| Crystal | Symmetry | Theory | Result |
|---|---|---|---|
| Cs₂SiCl₂F₄ | I4/mmm | r²SCAN | hole eff. mass (directional harmonic avg.) 2.185 m0 |
| Hf₄Ni₄PbSi₃ | P4̄3m | GGA-PBEsol | hole eff. mass (directional harmonic avg.) 0.557 m0; highest Γ-point phonon frequency of the simulation cell 322.0 cm^-1; ΔE_mix vs. F4̄3m HfNiSi and F4̄3m HfNiPb 39.53 meV atom⁻¹ |